* CuNiF5 [Immm]: HSE computed energy band gap 2.6 eV
* Ba3PdI2 [Immm]: HSE computed energy band gap 0.0 eV
* Tl2Au2P2Se6 [C2/m]: HSE computed energy band gap 1.6 eV
* RbTlWBr6 [P-31c]: r2SCAN+U+rVV10 computed energy band gap 1.1 eV